DFT results

compound  symmetry  case  method  result
HgSnS  Cmcm  -  rev-vdW-DF2  volume per atom 26.8 A^3/atom
C2Br3N  P2_1/c  at 1.5 GPa  GAM  CBM effective mass 2.18 m_0